compound	space group	case	method	a-axis length [Å]	lattice parameter b [Å]	cell length c [Å]	average distance from the dopant site to its 4 nearest neighbors [Å]	volume change per atom [%]
AlInBN₃	Cm	silicon incorporated on the nitrogen sublattice (site 1 of 6), 16.7% Si substitution	DFT-PBEsol	13.66	2.849	8.763	2.472	15.39